Simulation summary

MgZn₂Be₂Te₅ (R3m, #160) by r²SCAN+rVV10 -> computed E_g^dir 2.42 eV
cobalt difluoride (Pbcn, #60) by HSE06 hybrid DFT -> computed E_g^dir 5.06 eV
BaSr₂Tc₃O₉ (P6₃/mmc, #194) by HSE06 hybrid DFT -> computed E_g^dir 2.94 eV, mass density 6.42 g/cm^3, energy relative to the most stable decomposition products 33 meV/atom
CuZnGaS₃ (C222, #21) by HSE06 hybrid DFT -> computed E_g^dir 2.17 eV, computed band gap with SOC 2.17 eV
AuSbO4 (C2/c) by r2SCAN meta-GGA -> computed E_g^dir 1.68 eV
Au₄S (P-43m, #215), no spin by r²SCAN+rVV10 -> computed E_g^dir 0.63 eV
Li₆Mn₂ON₂S (Pc, #7) by HSE06 hybrid DFT -> computed E_g^dir 2.01 eV
magnesium tetraboride (Pnma, #62) by HSE06 hybrid DFT -> computed E_g^dir 1.09 eV
K₁₈BiP₅ (Cm, #8) by HSE06 hybrid DFT -> computed E_g^dir 0.87 eV
La2Pd2S5 (I4/m) by r²SCAN+rVV10 -> computed E_g^dir 0.39 eV
Cu₂Zn₃NiV₄O₁₆ (C2/m, #12) by r²SCAN+U -> computed E_g^dir 1.05 eV
ZnMn₂SiS₅ (P2₁/c, #14) by r²SCAN+rVV10 -> computed E_g^dir 1.29 eV
Ca₃ScAlSb₄ (R3c, #161) by r2SCAN meta-GGA -> computed E_g^dir 0.21 eV
MnF2 (Pbcn) by r²SCAN+U -> computed E_g^dir 3.88 eV [lab value: MnF2 (rutile, P42/mnm): band gap 9.0 eV]
corundum-type gallia by r²SCANh -> computed E_g^dir 4.83 eV, mass density 6.52 g/cm^3, energy relative to the most stable decomposition products 18 meV/atom [lab value: smallest direct gap 5.3 eV (α (corundum)), density 6.44 g/cm³ (corundum, calculated from unit cell)]
TiGeO₄ (I4₁/a, #88) by HSE06 hybrid DFT -> computed E_g^dir 4.34 eV